Simulation summary

Crystal & Space group & System & Functional & Average C–Ge bond length (3 bonds of the defect C, 64-site supercell, single k-point) [Å] \\
\hline
diamond-cubic Ge & Fd-3m & C on Ge's site next to Sb on Ge's site, at the measured lattice, charge +1, C3v symmetry & DFT (PBEsol) & 2.089 \\